DFT results

At the r2SCAN+rVV10 level, w-Al0.67Sc0.33N:La with La at 8.33% of cation sites ((0001) film, equibiaxial strain +2%, one SQS realization (Al28Sc16La4N48), lowest unconstrained path found for polarization switching in 48 f.u.) (remark: not checked against measurements) shows a barrier height for polarization switching of 47.2 meV per formula unit.

At the HSE06 on r2SCAN+rVV10 geometries level, w-GaN:Dy with Dy at 8.33% of cation sites (stress-free, single Ga44Dy4N48 special quasirandom structure, lowest-barrier path found without constraints for polarization reversal in 48 formula units) (remark: not checked against measurements) shows a barrier height for polarization switching of 92.2 meV per formula unit.

According to DFT-PBEsol, w-GaN:B with B at 8.33% of cation sites ((0001) layer under equibiaxial strain of +3%, one Ga44B4N48 special quasi-random cell, domain-wall-free polarity inversion through the h-BN-like layered structure) (remark: not checked against measurements) has a barrier height for polarization switching of 372.7 meV per formula unit and an energy of the switched state relative to the initial state, with the dopant sites unchanged of 0.0 meV per formula unit.

At the DFT-PBEsol level, polar o-HfO2 with 25% of the cations replaced by Ce (zero stress, one Hf24Ce8O64 SQS supercell, coherent switching, oxygen moving across the cation planes, Pbcm pathway) (remark: not checked against measurements) shows a barrier height for polarization switching of 153.7 meV per formula unit, an energy of the switched state relative to the initial state, with the dopant sites unchanged of 1.5 meV per formula unit and a spontaneous polarization P_s (half the switched charge along c) of 76.7 μC/cm².

At the DFT-PBEsol level, the polar Pca2₁ phase of Hf0.5Zr0.5O2 with 3.12 cat.% Mg and compensating vacancies on 1.56% of O sites ((001) film, equibiaxial strain -3%, one SQS realization (Zr16Hf15MgO63), lowest unconstrained path found for polarization switching in 32 f.u.) (remark: not checked against measurements; the path passes a structure below both polar states) shows a barrier height for polarization switching of 25.3 meV per formula unit.

According to DFT-r2SCAN, w-ZnO:Mg with Mg at 16.7% of cation sites ((0001) film, equibiaxial strain 0%, one SQS realization (Zn40Mg8O48), lowest unconstrained path found for polarization switching in 48 f.u.) (remark: not checked against measurements) has a barrier height for polarization switching of 58.7 meV per formula unit.

At the DFT-PBEsol level, polar orthorhombic (Pca21) Hf0.5Zr0.5O2 with La on 6.25% of the cation sites and compensating vacancies on 1.56% of the O sites ((001) film at +1% biaxial strain, one quasi-random Hf15Zr15La2O63 cell, uniform polarization reversal with the polar and spacer layers swapping roles) (remark: not checked against measurements) shows a barrier height for polarization switching of 29.8 meV per formula unit, an energy of the switched state relative to the initial state, with the dopant sites unchanged of 18.4 meV per formula unit and a spontaneous polarization P_s (half the switched charge along c) of 39.5 μC/cm².

According to DFT-PBEsol, w-AlN:B with B at 4.17% of cation sites ((0001) layer under equibiaxial strain of -1%, one Al46B2N48 special quasi-random cell, domain-wall-free polarity inversion through the h-BN-like layered structure) (remark: not checked against measurements) has a barrier height for polarization switching of 465.2 meV per formula unit and an energy of the switched state relative to the initial state, with the dopant sites unchanged of 0.0 meV per formula unit.

At the DFT (LDA) level, wurtzite GaN with Ca on 4.17% of the cation sites and Si on 4.17% of the cation sites (stress-free, one quasi-random Ga44Ca2Si2N48 cell, lowest unconstrained path found for polarization reversal in 48 formula units) (remark: not checked against measurements) shows a barrier height for polarization switching of 111.0 meV per formula unit.

At the HSE06 on r2SCAN+rVV10 geometries level, Hf0.5Zr0.5O2:(Al,Ta) in the polar Pca2₁ phase, on 3.12% and 3.12% of cation sites respectively (cell relaxed to zero stress, single Hf15Zr15AlTaO64 SQS, all units switched together via the tetragonal structure) (remark: not checked against measurements) shows a barrier height for polarization switching of 42.8 meV per formula unit.

According to r2SCAN+rVV10, w-GaN:Sc with Sc at 33.3% of cation sites (no applied stress, one quasirandom Ga32Sc16N48 supercell, single-domain homogeneous reversal by way of the h-BN-type structure) (remark: not checked against measurements) has a barrier height for polarization switching of 199.7 meV per formula unit and an energy of the switched state relative to the initial state, with the dopant sites unchanged of 0.6 meV per formula unit.

At the DFT-PBEsol level, wurtzite GaN with Be on 2.08% of the cation sites and O on 2.08% of the anion sites (stress-free, one quasi-random Ga47BeN47O cell, lowest unconstrained path found for polarization reversal in 48 formula units) (remark: not checked against measurements) shows a barrier height for polarization switching of 111.6 meV per formula unit.

According to HSE06 on r2SCAN+rVV10 geometries, the polar Pca2₁ phase of HfO2 with 3.12 cat.% Ba and compensating vacancies on 1.56% of O sites (ε = +1% (biaxial), (001) film, Hf31BaO63 SQS supercell, uniform P reversal, spacer and polar layers trading places) (remark: not checked against measurements; may be too low, as this method's own top may lie elsewhere) has a barrier height for polarization switching of 25.5 meV per formula unit.

At the DFT-PBEsol level, wurtzite Ga0.75Sc0.25N with Al on 25% of the cation sites (stress-free, one quasi-random Ga24Sc12Al12N48 cell, lowest unconstrained path found for polarization reversal in 48 formula units) (remark: not checked against measurements) shows a barrier height for polarization switching of 79.2 meV per formula unit.

According to DFT (LDA), wurtzite-structure GaN containing 4.17 at.% calcium and 4.17 at.% hafnium relative to total cations (stress-free, single Ga44Ca2Hf2N48 special quasirandom structure, lowest-barrier path found without constraints for polarization reversal in 48 formula units) (remark: not checked against measurements) has a barrier height for polarization switching of 108.2 meV per formula unit.

At the DFT-PBEsol level, polar orthorhombic (Pca21) Hf0.5Zr0.5O2 with Ce on 6.25% of the cation sites (stress-free, one quasi-random Hf15Zr15Ce2O64 cell, uniform polarization reversal with the polar and spacer layers swapping roles) (remark: not checked against measurements; another path to the same state is lower) shows a barrier height for polarization switching of 89.9 meV per formula unit.